First-principles data

Formula  Case  Theory  Wiberg bond order from Pt to the ligand's carbonyl O  Wiberg bond order from Pt to water
aqueous [Pt(C5H7O2)(H2O)2]⁺ ion  square planar, singlet, ligand bound by 2 carbonyl O; ligand, in any protonation state: acetylacetonate  ωB97M-V/SMD//B3LYP-D4 with no outer waters  0.47  0.31